Pd9Au2Zn (space group P4/mmm, No. 123), Pt_Pd (site 2 of 4), 1 out of 36 by PBEsol => mean density of states in a window of roughly ±0.4 eV centred on EF 1.057 states/eV per atom
HfTiNi2Si2 (space group R3m), (11-20) surface, 7.9 Å film by PBEsol (remark: doubtful: the gap is so narrow that the bands may be crossed or inverted) => calculated Eg (direct) 0.168 eV
V11Cr (space group Cmmm, No. 65) by PBEsol => atomic volume 13 Å³/atom
ScPbIO6 (space group P312, No. 149), (11-20)-oriented surface, 10.7 Å thick layer by HSE06 => electron affinity χ 4.5 eV
La3FeAu (space group C2/m), (010) surface, 3.8 Å film by PBEsol => workfunction 2.4 eV
Y3ScAg2 (space group P4/mmm) by r2SCAN => atomic volume 26 Å³/atom
VNi2Al3 (space group P4/mmm, No. 123), neutral Va_Al (14-fold site), 24-atom host supercell by LDA => mean density of states in a window of roughly ±0.4 eV centred on EF 0.595 states/eV per atom
HfTiSe2Te2 (space group Cm, No. 8) by r2SCAN-L (remark: doubtful: it includes the strain energy of another functional's geometry) => ΔEf -1.1 eV per atom
Mg4PdZn2 (space group R-3m), (0001) surface, 7.2 Å film by BEEF-vdW (remark: doubtful) => mean density of states in a window of roughly ±0.2 eV centred on EF 0.380 states/eV per atom
SrVSi2O7 (space group Cmcm, No. 63), S_O (site 4 of 4), 1 out of 28 by HSE06 => substitutional energy 3.9 eV
HfCu4Zn (space group F-43m, No. 216), Zr_Hf, 1 out of 4 by vdW-DF3-opt2 => mean density of states in a window of roughly ±0.4 eV centred on EF 0.315 states/eV per atom
Pd3Ni7 (space group C2/m, No. 12), (100)-oriented surface, 6.4 Å thick layer by r2SCAN => surface energy γ 2.0 J/m²
Pd5Ag4 (space group I4/mmm, No. 139), neutral v_Ag, 27-atom host supercell by PBEsol => mean density of states in a window of roughly ±0.4 eV centred on EF 0.788 states/eV per atom
Zr4PtCu (space group P4/mmm) by optB88-vdW (remark: doubtful: it includes the strain energy of another functional's geometry) => ΔEf -0.5 eV per atom
Cd2ZnS2Te (space group Cm, No. 8) by LDA => electron effective mass m* 0.07 m_e
Sc2O2ClBr, Se_Br in a sheet, 1 out of 4 by PBEsol (remark: doubtful) => E_vac − E_VBM 6.8 eV
ReO3-type tungsten trioxide, Ni_W, 1 out of 8 by r2SCAN => substitutional energy 10.9 eV
K2PbSSe (space group P21/m) by HSE06 => calculated Eg (direct) 1.961 eV
LaIrRhSnP (space group P4/nmm, No. 129), (100)-oriented surface, 8.2 Å thick layer by r2SCAN => surface energy γ 1.0 J/m²
Ti4N2PSb (space group P-6m2) by PBEsol => mean density of states in a window of roughly ±0.4 eV centred on EF 0.552 states/eV per atom
Cu2GaAl3 (space group P-4m2), neutral Al vacancy (site 3 of 3), 48-atom cell by HSE06 => mean density of states in a window of roughly ±0.4 eV centred on EF 0.289 states/eV per atom
Sc7BiO4S8 (space group I4mm, No. 107) by rev-vdW-DF2 => atomic volume 18 Å³/atom
Sr2Ca2Au (space group C2/m, No. 12), Ba_Sr, 1 out of 12 by PET-MAD-S 1.6 (machine-learned potential) (remark: doubtful: the cells may differ in a second way, such as a distortion that only some of them made, so their differences needn't come from the stated change) => substitutional energy 0.0 eV
YSc2N3 (space group P21/m, No. 11), (100)-oriented surface, 11.3 Å thick layer by LDA => electron affinity χ 3.0 eV
HfFe4Ge6 (space group I-42m), (001) surface, 4.3 Å film by r2SCAN => magnetic moment 1.0 Bohr magnetons per atom
CaAg2SiSe4 (space group I222), (100) surface, 3.5 Å film by r2SCAN => E_vac − E_VBM 5.9 eV
In3GaAl2P6 (space group Cm, No. 8), neutral Cu_i, 36-atom supercell, referenced to the pure elements by LDA (remark: doubtful: it includes the strain energy of another functional's geometry) => E_f 1.7 eV
PdAuIn2 (space group P-3m1), (10-10) surface, 7.3 Å film by BEEF-vdW (remark: doubtful: it includes the strain energy of another functional's geometry) => surface energy γ 0.6 J/m²
ZrSn2S2Se4 (space group Cm) by HLE17 (remark: doubtful) => hole effective mass mh* harmonically averaged over directions 0.532 m_e
CuGaCl2I2 (space group P1), neutral I vacancy (site 2 of 2), 36-atom cell, from the pure elements by SCAN+rVV10 (remark: doubtful: it includes the strain energy of another functional's geometry) => E_f 2.5 eV
MgCd2Zn3S6 (space group P3m1, No. 156) by PBEsol+D3(BJ) => calculated largest eigenvalue gap in the neighborhood of the Fermi level 1.357 eV, calculated energy separation between the highest filled and lowest empty states 1.357 eV
CsSnSe3 (space group P-1, No. 2) by PET-OMAD-S (machine-learned potential) => atomic volume 35 Å³/atom